With r2SCAN, we obtain for hexagonal Hf2CoAs2 in P63/mmc a states at the Fermi level of 0.26 per eV per atom.
With r2SCAN, we obtain for orthorhombic Zr3Al5 in Pmmm a states at the Fermi level of 0.44 per eV per atom.
Calculations on orthorhombic ScMn6Sn4Ge2 in Amm2 with r2SCAN yield a states at the Fermi level of 0.42 per eV per atom.
With r2SCAN, we obtain for NaBa2OsO6 in Fm-3m a states at the Fermi level of 0.38 per eV per atom.
Calculations on hexagonal CaSc3 in P-6m2 with r2SCAN yield a states at the Fermi level of 0.77 per eV per atom.
Calculations on tetragonal BaZn3Al4 in P4/mmm with r2SCAN yield a states at the Fermi level of 0.29 per eV per atom.
Calculations on LaPd4Ag in F-43m with r2SCAN yield a states at the Fermi level of 0.86 per eV per atom.
Calculations on monoclinic Ca3Ni2Zn4 in C2/m with r2SCAN yield a states at the Fermi level of 0.59 per eV per atom.
Calculations on Pu6VO12 in P-1 with r2SCAN+U yield a states at the Fermi level of 0.48 per eV per atom.
Calculations on Sr2InPbP in P21/m with r2SCAN+rVV10 yield a states at the Fermi level of 0.033 per eV per atom.
With r2SCAN+U, we obtain for La327-2222 in Cmcm a states at the Fermi level of 0.12 per eV per atom.
With r2SCAN, we obtain for TaRuAs in P-6m2 a states at the Fermi level of 0.20 per eV per atom.
Calculations on cubic Y12InGa6 in Im-3 with r2SCAN yield a states at the Fermi level of 0.67 per eV per atom.
Calculations on tetragonal ZnGaAl2 in P4/mmm with r2SCAN yield a states at the Fermi level of 0.33 per eV per atom.
Calculations on rhombohedral SrSc2MgAu4 in R-3m with r2SCAN yield a states at the Fermi level of 0.60 per eV per atom.
With r2SCAN, we obtain for tetragonal YPt2Zn9 in I41/amd a states at the Fermi level of 0.43 per eV per atom.
With r2SCAN+rVV10, we obtain for AgSnSe in P21/c a states at the Fermi level of 0.16 per eV per atom.
With r2SCAN, we obtain for monoclinic Ba2Pt2In in C2/c a states at the Fermi level of 0.30 per eV per atom.
Calculations on tetragonal Zr2Zn3 in P4/mbm with r2SCAN yield a states at the Fermi level of 0.28 per eV per atom.
Calculations on hexagonal Hf3Se4 in P63/m with r2SCAN yield a states at the Fermi level of 0.20 per eV per atom.
With r2SCAN, we obtain for tetragonal Ti2PdCu in P4/mmm a states at the Fermi level of 0.78 per eV per atom.
With r2SCAN, we obtain for tetragonal Y2RhIrB2N2 in P-4m2 a states at the Fermi level of 0.17 per eV per atom.
With r2SCAN, we obtain for tetragonal Hf2GeSb3 in P-4m2 a states at the Fermi level of 0.32 per eV per atom.
Calculations on monoclinic Ti2Nb4Ga3C3 in C2/c with r2SCAN yield a states at the Fermi level of 0.33 per eV per atom.